First-principles data

HSE06 predicts that HgTa2O6 (P42/mnm) (+1.5% biaxial strain in the (001) plane) has a perpendicular strain ε⊥ along the (001) normal of -1.381 %. PBEsol gives FeCo2Ge (P4/mmm, #123) (+0.8% equibiaxial strain in (001)) a perpendicular strain ε⊥ along the (001) normal of -1.140 %. r2SCAN predicts that PdCuAsO (P4/nmm, #129) (-0.75% equibiaxial strain in (001)) has a perpendicular strain ε⊥ along the (001) normal of 0.865 %. r2SCAN gives NiIn5 (I4/mcm, #140) (+1.5% equibiaxial strain in (001)) a perpendicular strain ε⊥ along the (001) normal of -1.204 %.